Calculated properties

We ran DD-RSH-CAM with spin-orbit coupling on tetragonal PbTiO3 [#99] (using the r²SCAN-relaxed structure) and found that its theoretical smallest direct band-gap energy Eg,dir is 4.12 eV.
We ran DFT-HSE06 on B1 CaTe (geometry optimized at the r²SCAN+rVV10 level) and found that its theoretical smallest direct band-gap energy Eg,dir is 3.51 eV.
When triclinic NbI5 [#2] (geometry optimized at the r²SCAN+rVV10 level) is calculated with r2SCANh, the theoretical smallest direct band-gap energy Eg,dir is 1.46 eV.
When orthorhombic Pd(IO3)2 [#61] (geometry optimized at the r²SCAN+rVV10 level) is calculated with r2SCAN0, the theoretical smallest direct band-gap energy Eg,dir is 4.08 eV.